Formula, Space group, System, Method, Remark, Result
V2MoO8, Cmm2, -, r²SCAN+rVV10, -, density ρ 3.82 g cm⁻³; energy relative to competing phases 48 meV per atom; E_coh 5.82 eV atom⁻¹
ZrGeSi, Cmcm, spin-orbit: if heavy, "phonons alone in r²SCAN, at 300 K", -, "phonon-limited electrical resistivity at 300 K (r2SCAN, including any spin-orbit correction) 20.83 micro-ohm cm; r2SCAN electron mean free path at 300 K, including any spin-orbit correction 14.6 nm"
MnFe3Si4, R3, "j: 1.0, double counting: fixed, bands: r2scan, kelvin: 600", "r²SCAN+DMFT at 600 K with J = 1 eV and a fixed double counting, paramagnetic, with an assumed rate for phonons", -, paramagnetic-state electrical resistivity at 600 K from dynamical mean-field theory 337 micro-ohm cm
Ga3GeTe2, R3m, -, r²SCAN+rVV10, -, magnetization M 0.0 Bohr magnetons per atom
KIn2Sb2(01-18) surface, R-3m, -, r²SCAN+rVV10, -, surface energy γ 0.3 J m⁻²
ordered Zn6Ga0.5Al1.5Sb4Te5, P2_12_12, -, r²SCAN+rVV10, -, density ρ 5.34 g cm⁻³; energy relative to competing phases 25 meV per atom; E_coh 2.76 eV atom⁻¹
Mg2Hf2PdCdB6(0001) surface, P3m1, -, r²SCAN, -, surface energy γ 0.8 J m⁻²
ScInMoO6, Pbcn, "gap: HSE06, wavelength: 248, period: 100, width: 30, height: 150", "Meep, on r²SCAN with the gap of HSE06", -, extinction ratio of the wire grid at 248 nm 39.3 dB; WGP transmittance at 248 nm 43 %
GaSi3Se, P-3m1, -, HSE06, -, calculated minimum direct band gap 1.62 eV
Ba3SbN(11-20) surface, P6_3/mmc, -, r²SCAN, -, ionization potential 2.0 eV
GaGeSe, P-3m1, -, "an independent-particle absorption spectrum (r²SCAN+D4, shifted to HSE06's gap)", -, calculated energy of the absorption threshold above the fundamental gap 0.18 eV; Δn(589 nm) 0.077; optical constant n at 589 nm 3.28
BaGeO2, Cmcm, -, r²SCAN, -, shear modulus of elasticity 27 GPa; E 71 GPa
La2Ti2O5S2, I4/mmm, -, r²SCAN, -, ΔHf -3.2 eV atom⁻¹
Mn4AlSi3, R3, -, r²SCAN, -, calculated electronic band gap 0.0 eV
SnMoO4, Cmmm, -, r²SCAN, -, atomic volume 12 Å^3/atom
YAu2Si2, I4/mmm, -, r²SCAN, -, magnetization M 0.0 Bohr magnetons per atom
ordered SiTe0.5S0.5, P2_1, -, r²SCAN+rVV10, -, magnetization M 0.0 Bohr magnetons per atom
Lu2HfO5, Cmcm, -, PBE0, without LO-TO splitting, ω_max(Γ) 734 cm^-1
FeAuO2, R-3m, "u: 5.0, double counting: following, bands: pbesol, kelvin: 600, wavelength: 633", PBEsol+DMFT at 600 K with U = 5 eV and no U on the anions, -, "energy gap of the paramagnetic phase in the DMFT optical-response calculation 1.1 eV; DMFT reflectance at 633 nm 35 %; DMFT-calculated linear absorption coefficient for 633 nm light 9.4 per μm; threshold energy hν for an absorption coefficient of 5 per μm (insulator, DMFT) 1.8 eV; fraction of incident solar energy absorbed by the 200 nm insulating layer in DMFT 50 %"
TcMn3B4, Cmc2_1, -, r²SCAN, -, bulk modulus B 241 GPa
WOF6(010) surface, Cm, -, r²SCAN+U+rVV10, -, surface energy γ 0.1 J m⁻²
Cs4Sr4(AsO3)3(BO3), R3, -, DD-r²SCANH with spin-orbit coupling, -, difference between the lowest direct and fundamental band gaps (E_dir − Eg) in DD-r2SCANH 0.08 eV
MgAl2O4 spinel(100) surface, -, -, r²SCAN, -, ionization potential 6.5 eV
WC-type HfS, P-6m2, -, r²SCAN, -, calculated electronic band gap 0.0 eV